DFT results

formula, system, method, remark, result
"Si0.5Ge0.5(100)-(2×1), with one H on each dimer atom, after adsorbing 13.1 O per nm²", "reaction H2O(g) → O(surface) + H2(g), 1.23 nm² cell", rev-vdW-DF2//r2SCAN+rVV10, "r2SCAN+rVV10 missed its lab check on metals; a rebuilt layer, which a real surface needn't reach; one random arrangement of the alloy", mean reaction energy between zero coverage and this coverage -1.27 eV
"Al(110) surface carrying 2.2 adsorbed chlorine atoms per nm², with no termination before adsorption", "reaction HCl(g) → Cl(surface) + 1/2 H2(g), periodic surface cell, 0.90 nm² in area", RPBE//r2SCAN+rVV10, r2SCAN+rVV10 missed its lab check, mean reaction energy between zero coverage and this coverage -1.24 eV
"GaN(0001) with 75% of the surface Ga atoms terminated by OH and 25% by H₂O, after replacement of 5.7 OH/nm² with Cl", "reaction OH(surface) + 1/2 Cl2(g) → Cl(surface) + 1/2 O2(g) + 1/2 H2(g), periodic surface cell, 1.05 nm² in area", RPBE//r2SCAN+rVV10, "not checked against measurements; a rebuilt layer, which a real surface needn't reach; the polar slab has an unscreened field; the starting surface has a lower form", mean reaction energy between zero coverage and this coverage 1.05 eV
H-terminated Si(110) (one H per top Si atom) with 6.4 H per nm² additionally adsorbed, "reaction H(g) → H(surface), periodic surface cell, 1.25 nm² in area", HSE06//r2SCAN+rVV10, "r2SCAN+rVV10 missed its lab check on metals; a rebuilt layer, which a real surface needn't reach", mean reaction energy between zero coverage and this coverage -2.22 eV
"α-cristobalite SiO2(101) with 4.9 single silanols per nm², after adsorbing 4.9 HF per nm²", "reaction HF(g) → HF(surface, split or whole), 1.63 nm² cell", HSE06//r2SCAN+rVV10, not checked against measurements, mean reaction energy between zero coverage and this coverage -0.75 eV; mean ΔE_rxn from 3.7 nm⁻² up to this coverage -0.59 eV
"reconstruction of the F-bearing fluorinated (1̄11) facet of m-ZrO₂, with 3.0 O removed per nm² and 2 F put in place of each", "reaction O(surface) + F2(g) → 2 F(surface) + 1/2 O2(g), periodic surface cell, 1.33 nm² in area", r2SCAN+rVV10, "not checked against measurements; a rebuilt layer, which a real surface needn't reach", mean reaction energy between zero coverage and this coverage -4.51 eV
"AlN(101̄0) slab, initially bare, with F surface coverage of 19.4 atoms per square nanometre", "reaction HF(g) → F(surface) + 1/2 H2(g), periodic surface cell, 0.93 nm² in area", RPBE//r2SCAN+rVV10, "not checked against measurements; a rebuilt layer, which a real surface needn't reach", mean reaction energy between zero coverage and this coverage -0.72 eV
"Ir(111) surface carrying 11.8 adsorbed fluorine atoms per nm², with no termination before adsorption", "reaction HF(g) → F(surface) + 1/2 H2(g), periodic surface cell, 0.76 nm² in area", rev-vdW-DF2//r2SCAN+rVV10, r2SCAN+rVV10 missed its lab check, mean reaction energy between zero coverage and this coverage 0.31 eV
"Cu(111) surface carrying 18.2 adsorbed nitrogen atoms per nm², with no termination before adsorption", "reaction NH3(g) → N(surface) + 3/2 H2(g), periodic surface cell, 0.66 nm² in area", r2SCAN+rVV10, "this method missed its lab check; a rebuilt layer, which a real surface needn't reach", mean reaction energy between zero coverage and this coverage 2.06 eV
initially bare m-HfO₂(1̄11) after substitution of 1.5 O/nm² by 2 Cl per O removed, "reaction O(surface) + 2 HCl(g) → 2 Cl(surface) + H2O(g), periodic surface cell, 1.31 nm² in area", r2SCAN+rVV10, not checked against measurements, mean reaction energy between zero coverage and this coverage -2.33 eV; mean ΔE_rxn from 0.8 nm⁻² up to this coverage -2.24 eV
initially bare a-Al₂O₃ after replacement of 7.2 O/nm² with Cl (2 Cl per O replaced), "reaction O(surface) + 2 HCl(g) → 2 Cl(surface) + H2O(g), periodic surface cell, 1.11 nm² in area", HSE06//r2SCAN+rVV10, "not checked against measurements; a rebuilt layer, which a real surface needn't reach; one patch of a glass that a learned potential made", mean reaction energy between zero coverage and this coverage -0.48 eV; mean ΔE_rxn from 5.4 nm⁻² up to this coverage -0.14 eV
initially bare β-Si₃N₄(101̄0) surface after substitution of 3 Cl for each of 1.5 N atoms per nm², "reaction N(surface) + 3/2 Cl2(g) → 3 Cl(surface) + 1/2 N2(g), periodic surface cell, 1.32 nm² in area", RPBE//r2SCAN+rVV10, "not checked against measurements; a rebuilt layer, which a real surface needn't reach", mean reaction energy between zero coverage and this coverage -6.57 eV
"Rh(111) surface carrying 5.4 adsorbed hydrogen atoms per nm², with no termination before adsorption", "reaction H(g) → H(surface), periodic surface cell, 0.75 nm² in area", RPBE//r2SCAN+rVV10, r2SCAN+rVV10 missed its lab check; its electronic state is in doubt; r2SCAN+rVV10's magnetism here may be an artefact, mean reaction energy between zero coverage and this coverage -2.65 eV
(101)-oriented anatase-phase TiO₂ with HF adsorbed on its previously bare surface at an areal density of 2.6 nm⁻², "reaction HF(g) → HF(surface, split or whole), periodic surface cell, 1.16 nm² in area", HSE06//r2SCAN+rVV10, not checked against measurements, mean reaction energy between zero coverage and this coverage -1.14 eV; mean ΔE_rxn from 1.7 nm⁻² up to this coverage -1.15 eV
initially clean diamond(100)-(2×1) with symmetric dimers after adsorption of 7.9 O atoms per nm², "reaction 1/2 O2(g) → O(surface), periodic surface cell, 1.01 nm² in area", rev-vdW-DF2//r2SCAN+rVV10, "r2SCAN+rVV10 missed its lab check on metals; a rebuilt layer, which a real surface needn't reach; r2SCAN+rVV10's magnetism here may be an artefact", mean reaction energy between zero coverage and this coverage -2.82 eV; mean ΔE_rxn from 4.0 nm⁻² up to this coverage -2.78 eV
originally adsorbate-free (111) facet of bixbyite In₂O₃ after an uptake of 10.1 HCl per nm², "reaction HCl(g) → HCl(surface, split or whole), periodic surface cell, 1.78 nm² in area", RPA@PBEsol//r2SCAN+rVV10, "not checked against measurements; a rebuilt layer, which a real surface needn't reach", mean reaction energy between zero coverage and this coverage -1.12 eV
"initially bare amorphous InGaZnO4, after replacing 1.7 O per nm² by 2 Br each", "reaction O(surface) + 2 HBr(g) → 2 Br(surface) + H2O(g), 1.16 nm² cell", HSE06//r2SCAN+rVV10, not checked against measurements; one patch of a glass that a learned potential made, mean reaction energy between zero coverage and this coverage -2.92 eV; mean ΔE_rxn from 0.9 nm⁻² up to this coverage -2.67 eV
"Mo(100) surface carrying 7.6 adsorbed fluorine atoms per nm², with no termination before adsorption", "reaction F(g) → F(surface), periodic surface cell, 0.79 nm² in area", RPBE//r2SCAN+rVV10, r2SCAN+rVV10 missed its lab check; r2SCAN+rVV10's magnetism here may be an artefact, mean reaction energy between zero coverage and this coverage -4.99 eV
"Ge(111), with one H on each top Ge atom, after replacing 2.4 H per nm² by I", "reaction H(surface) + 1/2 I2(g) → I(surface) + 1/2 H2(g), 1.25 nm² cell", rev-vdW-DF2//r2SCAN+rVV10, r2SCAN+rVV10 missed its lab check on metals, mean reaction energy between zero coverage and this coverage -1.09 eV
"rearranged form of bare C54-TiSi2(001), after adsorbing 15.3 Cl per nm²", "reaction HCl(g) → Cl(surface) + 1/2 H2(g), 1.57 nm² cell", r2SCAN+rVV10, "not checked against measurements; a rebuilt layer, which a real surface needn't reach", mean reaction energy between zero coverage and this coverage -1.14 eV